Computed values

Crystal & Case & Method & Remark & Base-10 logarithm of the binding constant K at 25 °C \\
\hline
the aqueous equilibrium [Co(C2H3O2)2(H2O)4] + C2H3O2⁻ ⇌ [Co(C2H3O2)3(H2O)3]⁻ + H2O & ligand, in any protonation state: acetate & PBE0-D3(BJ)/SMD//B3LYP-D4 with 12 explicit outer waters & the same calculation in ωB97M-V/SMD missed its lab check; the method's mean absolute error on like measurements is 3.3 log units & 1.7 \\
reaction [Ti(H2O)6]³⁺ + C4H4O6²⁻ ⇌ [Ti(C4H4O6)(H2O)4]⁺ + 2 H2O in aqueous solution & ligand, in any protonation state: L-tartrate & r2SCAN-D4/SMD//B3LYP-D4 with 12 explicit outer waters & the same calculation in ωB97M-V/SMD missed its lab check; the method's mean absolute error on like measurements is 2.9 log units & 9.9 \\